DFT results

| Compound | Space group | System | Method | Result |
|---|---|---|---|---|
| Sn$_{2}$Ta | No. 140 | - | DFT (PBEsol) | mean density of states in a window of roughly ±0.4 eV centred on E$_{F}$ 0.566 states/eV per atom |
| Ba3CaSn2O9 | P-3m1 | neutral O vacancy (next to 1 Ca and 1 Sn), 30-atom cell | AM05 | mean density of states in a window of roughly ±0.4 eV centred on E$_{F}$ 0.631 states/eV per atom |
| Sr2Pd3AgBi4 | P-4m2 | - | hybrid DFT (HSE06) | mean density of states in a window of roughly ±0.4 eV centred on E$_{F}$ 0.378 states/eV per atom |
| CrMo$_{2}$N$_{2}$Ta | No. 99 | - | DFT (PBEsol) | mean density of states in a window of roughly ±0.4 eV centred on E$_{F}$ 0.477 states/eV per atom; spin polarization P close to the Fermi level 21.48 %; largest local magnetic moment (spin contribution) 1.803 μ_B |
| Al$_{6}$IrNiRu$_{4}$ | No. 99 | neutral ruthenium-site vacancy (site 3 of 4), 48-site supercell | r2SCAN+SOC | mean density of states in a window of roughly ±0.4 eV centred on E$_{F}$ 0.491 states/eV per atom |
| HfZrTiN3 | P2/m | neutral Ti vacancy (site 1 of 2), 24-atom cell | DFT (r2SCAN) | mean density of states in a window of roughly ±0.4 eV centred on E$_{F}$ 0.301 states/eV per atom |
| Ga$_{2}$NbTa$_{2}$ | No. 127 | - | mBEEF | mean density of states in a window of roughly ±0.4 eV centred on E$_{F}$ 0.365 states/eV per atom |
| Ba$_{3}$Ge$_{2}$Si$_{2}$ | No. 71 | substitutional arsenic impurity at the silicon site, site fraction 1/10 | DFT (PBEsol) | mean density of states in a window of roughly ±0.4 eV centred on E$_{F}$ 0.557 states/eV per atom |
| Ta3Nb5N8 | P-6m2 | Mo substituting for Ta (site 1 of 2), 11.1% Mo | DFT (PBEsol) | mean density of states in a window of roughly ±0.4 eV centred on E$_{F}$ 0.193 states/eV per atom |
| Co$_{3}$Hf$_{2}$Si$_{4}$ | No. 14 | - | DFT (r2SCAN) | mean density of states in a window of roughly ±0.4 eV centred on E$_{F}$ 0.434 states/eV per atom |
| MoSe$_{8}$VW$_{2}$ | No. 3 | - | DFT-LDA | mean density of states in a window of roughly ±0.4 eV centred on E$_{F}$ 0.399 states/eV per atom |
| HfZrIr3W | R3m | - | DFT (PBEsol) | mean density of states in a window of roughly ±0.4 eV centred on E$_{F}$ 0.759 states/eV per atom; G$_{H}$ 122.8 GPa; E$_{VRH}$ 318.6 GPa; maximum phonon frequency at Γ (simulation cell) 251.4 cm^-1; Voigt-Reuss-Hill Poisson ratio ν$_{VRH}$ 0.298; longitudinal wave speed c$_{L}$ in a polycrystal 5.009 km/s |
| ZrTi4N2 | R-3m | - | OFR2 | mean density of states in a window of roughly ±0.4 eV centred on E$_{F}$ 0.912 states/eV per atom |
| zirconium disilicide | No. 15 | substitutional lead impurity at the silicon site (next to 4 Si and 4 Zr), site fraction 1/20 | DFT (r2SCAN) | mean density of states in a window of roughly ±0.4 eV centred on E$_{F}$ 0.263 states/eV per atom |
| CoAgCu5 | P1 | - | HISS | mean density of states in a window of roughly ±0.4 eV centred on E$_{F}$ 0.222 states/eV per atom; largest local magnetic moment (spin contribution) 1.982 μ_B |
| AlC$_{2}$HfNb$_{2}$ | No. 194 | neutral hafnium-site vacancy, 48-site supercell | N12 | mean density of states in a window of roughly ±0.4 eV centred on E$_{F}$ 0.317 states/eV per atom |
| Al$_{3}$CoTa$_{2}$ | No. 166 | neutral tantalum-site vacancy, 24-site supercell | DFT (r2SCAN) | mean density of states in a window of roughly ±0.4 eV centred on E$_{F}$ 0.691 states/eV per atom |
| Ag$_{2}$GaTi | No. 123 | - | hybrid DFT (HSE06) | mean density of states in a window of roughly ±0.4 eV centred on E$_{F}$ 0.408 states/eV per atom; spin polarization P close to the Fermi level 2.95 %; largest local magnetic moment (spin contribution) 1.089 μ_B |
| Ge6C | R3m | - | AM05 | mean density of states in a window of roughly ±0.4 eV centred on E$_{F}$ 0.090 states/eV per atom |
| GaGe$_{4}$La$_{2}$Zn$_{3}$ | No. 115 | neutral lanthanum-site vacancy, 30-site supercell | WC | mean density of states in a window of roughly ±0.4 eV centred on E$_{F}$ 0.306 states/eV per atom |
| BaHg$_{2}$ | No. 74 | neutral barium-site vacancy, 24-site supercell | r2SCAN+SOC | mean density of states in a window of roughly ±0.4 eV centred on E$_{F}$ 0.721 states/eV per atom |
| As$_{2}$In$_{7}$Sb$_{5}$ | No. 12 | neutral indium-site vacancy (site 1 of 4), 42-site supercell | DFT (r2SCAN) | mean density of states in a window of roughly ±0.4 eV centred on E$_{F}$ 0.381 states/eV per atom |
| C$_{5}$Ti$_{4}$W$_{4}$ | No. 160 | - | DFT (PBEsol) | mean density of states in a window of roughly ±0.4 eV centred on E$_{F}$ 0.457 states/eV per atom |
| AgAs$_{8}$Cu$_{15}$Sr$_{4}$ | No. 8 | - | r2SCAN+D3(BJ) | mean density of states in a window of roughly ±0.4 eV centred on E$_{F}$ 0.216 states/eV per atom |
| TaNb2W2Mo | Amm2 | neutral Nb vacancy (14-fold site), 24-atom cell | hybrid DFT (HSE06) | mean density of states in a window of roughly ±0.4 eV centred on E$_{F}$ 0.639 states/eV per atom |
| β1-Cu3Al | Fm-3m | Li substituting for Cu (next to 4 Al and 4 Cu), 16.7% Li | optB86b-vdW | mean density of states in a window of roughly ±0.4 eV centred on E$_{F}$ 0.269 states/eV per atom |
| SrZn4Ge3 | P4/mmm | - | DFT (r2SCAN) | mean density of states in a window of roughly ±0.4 eV centred on E$_{F}$ 0.200 states/eV per atom |
| ordered Ta$_{0.625}$Nb$_{0.375}$W | No. 35 | - | r2SCAN+SOC | mean density of states in a window of roughly ±0.4 eV centred on E$_{F}$ 0.770 states/eV per atom |
| B$_{20}$Na$_{3}$ | No. 65 | - | hybrid DFT (HSE06) | mean density of states in a window of roughly ±0.4 eV centred on E$_{F}$ 0.070 states/eV per atom |
| BCrW | No. 62 | neutral tungsten-site vacancy, 24-site supercell | r2SCAN+rVV10 | mean density of states in a window of roughly ±0.4 eV centred on E$_{F}$ 0.517 states/eV per atom |
| AsNbTe | No. 12 | - | SCAN+rVV10 | mean density of states in a window of roughly ±0.4 eV centred on E$_{F}$ 0.580 states/eV per atom |
| Ca3Sc2HfAs6 | C2/m | - | MS-B86bl | mean density of states in a window of roughly ±0.4 eV centred on E$_{F}$ 0.401 states/eV per atom |